Simulation summary

We ran HSE on nitrogen substituting for oxygen together with added hydrogen near the amorphous HfO2/amorphous InGaZn4O7 interface (2.7 Å into the amorphous InGaZn4O7 from interface 1) (remark: one site in one model; includes a wider rearrangement of the stack; the passivant doesn't stay bonded at the defect; binding against interstitial H probably comes from the glass's unlike sites, not an attraction; not checked against measurements) and found that its binding energy of H relative to interstitial H at 5.8 Å into the amorphous InGaZn4O7, positive for bound, EF at the a-InGaZn4O7 midgap is 0.59 eV.